Simulation summary

Crystal	Case	Functional	Remark	Minimum nonbonded C(ads)···Al(surf) distance [Å]	Largest C-H bond length change upon adsorption [Å]	Largest-magnitude change in C-C bond length on adsorption (signed) [Å]
C2H2 on amorphous Al2O3 with 7.2 OH/nm²	0.90 intact molecules per nm²	r2SCAN+rVV10	one small patch, and a learned potential made the glass; the surface is metastable, as it has a lower form; at best metastable, as a reacted form is lower in r2SCAN+rVV10	2.78	0.009	0.004